[r2SCAN meta-GGA] CdHgSeS (space group #166), m/n superlattice, m = 2, n = 2: formation energy = -0.37 eV/atom
[HSE06 hybrid DFT] Ag2Pt (space group P-3m1): computed band gap = 0.00 eV
[LAK] CdNiSn2N4 (space group #82), m/n superlattice, m = 1, n = 1: volume = 14.9 Å³/atom
[DD-RSH-CAM] SnGeO4 (space group Cmmm): median energy of the optical transitions = 13.22 eV
[SevenNet-0 (machine-learned potential)] Pd2AlCu (space group #47), m/n superlattice, m = 3, n = 3: formation energy = -0.55 eV/atom
[HSE06 hybrid DFT] Pb2Bi2S5, free-standing 2D crystal, double layer, interlayer rotation 180°, S–S eclipsed across the interface: computed band gap = 1.40 eV
[LDA+U] InBiV2O8 (space group #82), m/n superlattice, m = 1, n = 1: onset of strong absorption (10 per μm) = 2.349 eV, reflectance at 589 nm = 27.72 %, refractive index at 589 nm = 3.224, extinction coefficient at 589 nm = 0.010, refractive index at 193 nm = 2.466, extinction coefficient at 193 nm = 2.080
[MS-PBEl] TiNbIr2SiGe (space group #187), m/n superlattice, m = 2, n = 2 (remark: doubtful: the cell's symmetry or starting geometry may have kept it from a lower structure): density of states within about 0.4 eV of the Fermi level = 0.502 states/eV per atom